DFT results

crystal & symmetry & case & theory & unrelaxed formation energy [eV] \\
\hline
LaB2C2 & P4/mbm & neutral B vacancy, B-rich & r²SCAN & 4.76 \\